First-principles data

1. Al4Cu2NiPt in Pmmm: r²SCAN+rVV10 (remark: doubtful: it includes the strain energy of another functional's geometry) formation energy -0.5 eV/atom
2. Ag3Cu3Sn2 in Pmm2: PET-OMat-S (machine-learned potential) bulk modulus 85 GPa